Computed values

* Heusler CuRh₂Sn: mBEEF formation energy -0.40 eV/atom
* BrI₂InPb (Cm): DFT-PBEsol formation energy -0.76 eV/atom
* AlIn₆P₇ (R3m): mBEEF (remark: doubtful: it includes the strain energy of another functional's geometry) formation energy -0.36 eV/atom
* AgAlF₆Tl₂ (Fm-3m): DFT-PBEsol formation energy -2.28 eV/atom
* Pb₃STe₄Zn₂ (Cm): DFT (r2SCAN) formation energy -0.42 eV/atom
* double perovskite Ba₂LuO₆Ta: BEEF-vdW formation energy -3.28 eV/atom
* Cs₂O₈PbSSe (R3m): DFT-PBEsol formation energy -1.51 eV/atom
* Sc2Ni2Zn (Immm): DFT (r2SCAN) formation energy -0.51 eV/atom
* Al₆Ga₂Ru (P-62m): DFT (r2SCAN) formation energy -0.21 eV/atom
* rhombohedral double perovskite Ba₂BiO₆Ta: SevenNet-0+D3(BJ) (machine-learned potential) formation energy -2.67 eV/atom
* AgCdCuPbSe₄ (I-4): DFT-PBEsol formation energy -0.24 eV/atom
* GaKSe₂ (C2/c): DFT-PBEsol formation energy -0.91 eV/atom
* Ag₂BaS₂Se₂Sn (C2): DFT (r2SCAN) formation energy -0.91 eV/atom
* ordered Mg₀.₅Zn₀.₅O (Cm): hybrid DFT (HSE06) (remark: doubtful: it includes the strain energy of another functional's geometry) formation energy -2.14 eV/atom
* Sn2Cd3Se2Te3 (R3m): PET-OMat-S (machine-learned potential) formation energy -0.35 eV/atom
* WCu2 (P6/mmm): DFT (r2SCAN) formation energy 0.40 eV/atom
* CTiV (P3m1), (1+1) SL: DFT-PBEsol formation energy -0.57 eV/atom
* CaPd₅Si (P4/mmm): optB88-vdW (remark: doubtful: it includes the strain energy of another functional's geometry) formation energy -0.59 eV/atom
* Sr₄TlZn (P4/mmm): AM05 formation energy -0.21 eV/atom
* CuPt₂Zn₅ (I4/mmm): DFT-PBEsol formation energy -0.35 eV/atom
* As₂Te₅ (C2/m): r²SCAN+SOC (remark: doubtful: it includes the strain energy of another functional's geometry) formation energy 0.05 eV/atom
* Cs2CaMgF6 (Fm-3m): DFT (r2SCAN) formation energy -3.62 eV/atom
* Sc3Hf2ZrRu6 (Immm): PET-OMat-S (machine-learned potential) formation energy -0.68 eV/atom
* B₂W₂Zr (I4/mmm): LDA+SOC (remark: doubtful: it includes the strain energy of another functional's geometry) formation energy -0.35 eV/atom
* Mo₂Ru (I4/mmm): rMS-RPBEl formation energy 0.22 eV/atom
* Y4Te5Se3 (Fmm2): PET-MAD-S 1.6 (machine-learned potential) formation energy -1.50 eV/atom
* AuSc₃ (Pm-3n): DFT (r2SCAN) formation energy -0.39 eV/atom
* O₂W (P2₁/c): DFT (r2SCAN) formation energy -1.79 eV/atom [experimental value: formation enthalpy -589.5 kJ/mol (monoclinic, 298 K)]
* Hg3Bi2I2 (P-1): rVV10 (remark: doubtful: it relaxed to a cell whose proportions differ from the given one's by over 8%) formation energy -0.24 eV/atom
* RuTa₄TiW₄ (P-1): rev-vdW-DF2 (remark: doubtful: it includes the strain energy of another functional's geometry) formation energy -0.11 eV/atom
* AuLa₂Pt (P4/mmm): hybrid DFT (HSE06) formation energy -0.98 eV/atom
* AgNaS (P6₃/mmc): DFT (LDA) formation energy -0.63 eV/atom